Calculated properties

r²SCAN predicts that TcFe2B (I-4) has a volume of 10.7 Å³ per atom. r²SCAN gives NiPd3S (R-3c) a shear modulus of 39 GPa and a Young's modulus of 107 GPa. r²SCAN gives SnCoSi2 (P21/c, #14) a density of 5.83 g/cm³, an energy above competing phases of 71 meV/atom, a cohesive energy of 4.56 eV/atom and a states at Fermi level of 0.31 per eV per atom. r²SCAN predicts that SnV4Sc4Ge3 (Amm2, #38) has a volume of 17.8 Å³ per atom. r2SCAN+rVV10 gives the (010) surface of Li2HgSnSe4 (Pmn21) a surface energy of 0.29 J/m². r²SCAN predicts that TiZr2LaN5 (Pnma, #62) has a net moment of 0.00 μB per atom. r2SCAN+rVV10 predicts that VSCl(401) (C2/m, #12) has a surface energy of 0.25 J/m². r²SCAN predicts that CdMgSi (Pm, #6) has a volume of 20.8 Å³ per atom.